InAl3As4 (P-43m), Au on Al's site, an ordered alloy / r²SCAN (remark: this charge state isn't settled) / Au–As nearest-neighbour bond length for charge +2: 2.52 Å / Au dopant offset from the lattice site at q = +2: 0.06 Å / Au–As nearest-neighbour bond length for charge 0: 2.53 Å / Au dopant offset from the lattice site at q = 0: 0.00 Å